r2SCAN+rVV10 with HSE06 band edges gives TiSe$_{2}$ (0001) deposited on ZnTe (110) (remark: this method failed a lab check: a barrier's change between two metals on one substrate) an n-type Schottky barrier of 1.92 eV and a p-type Schottky barrier of 0.118 eV.